Calculated properties

a-HfO2 with a surface OH coverage of 6.7 per nm², reaction O-H* + Hf(NMe2)4 → O-Hf(NMe2)3* + HNMe2 (Hf(NMe2)4 = tetrakis(dimethylamido)hafnium) at a full inhibitor layer of p-toluidine (bound by toluidine + OH* → C7H8N* + H2O; 4.2 per nm²), less one molecule per cell,, 1.19 nm² cell by ωB97M-V//r²SCAN+rVV10 (remark: not checked against measurements; one patch of a glass that a learned potential made) => net reaction energy with reactants and products at infinite separation -0.32 eV